DFT results

Crystal & Space group & Functional & Calculated E$_g$ [eV] & experiment \\
\hline
silicon(IV) oxide & P6$_1$, hexagonal & DD-r2SCANH & 10.91 & SiO2 (phase not stated): band gap = 9.0 eV (indirect) \\
Ba$_3$TiO$_6$ & R3c, rhombohedral & r²SCAN & 4.24 & - \\
CuBeAlSi2S7 & P31 & DD-r2SCANH with spin-orbit coupling & 3.34 & - \\
LuB$_3$ & Pmma, orthorhombic & r²SCAN & 0.00 & - \\
ZnBe$_3$Ge$_4$As$_8$ & P-4, tetragonal & HSE & 1.33 & - \\
Co$_8$N & Fm-3m, cubic & r²SCAN & 0.00 & - \\
CaCo2O4 & Pnma & HSE & 3.55 & - \\
Cd$_4$Pb$_3$Te$_5$F$_4$ & P-4m2, tetragonal & HSE & 1.93 & - \\
beta-ZrSi & Cmcm & GGA-PBEsol & 0.00 & ZrSi (B27, Pnma): band gap = 0 eV (metallic, no gap) \\
gamma′-Ni3Al & Pm-3m & r²SCAN & 0.00 & band gap = 0 eV (Cu3Au type, a metal, no gap) \\
Ta$_2$Ga$_2$CuLa$_2$NaO$_{12}$ & P4$_2$/n, tetragonal & HSE & 2.86 & - \\
NaSi$_2$N$_3$ & P6$_1$, hexagonal & GW (G0W0 from r2SCAN) & 5.61 & - \\
zinc aluminate spinel & - & HSE & 5.99 & - \\
potassium metatantalate & R-3, rhombohedral & DD-RSH-CAM with spin-orbit coupling & 8.19 & KTaO3 (perovskite, Pm-3m): band gap = 3.5 eV \\
Ru$_4$YSi$_2$ & P4$_2$/mnm, tetragonal & r²SCAN & 0.00 & - \\
zinc-blende GaP & F-43m & G0W0 with spin-orbit coupling & 2.39 & band gap = 2.26 eV (approximate) \\